First-principles data

Crystal  Symmetry  System  Functional  Remark  Result
In2PAs  P-4m2  neutral point defect As(i), 32-atom supercell, elemental reference states  DFT (PBE)  -  formation energy 2.6 eV
In2PSb  R3m  -  MACE-MPA-0 (machine-learned potential)  without LO-TO splitting  highest zone-center phonon 277 cm⁻¹
BN  P-6m2  neutral N vacancy (site 1 of 2), 48-atom cell  rSCAN  -  net spin moment of the cell 1 μB; largest spin moment on one atom 0.106 μB
InGaSe2  P3m1  two-dimensional (2D) nanosheet, 4 layers thick  PBE+D3(BJ)  doubtful  ionization energy 5.6 eV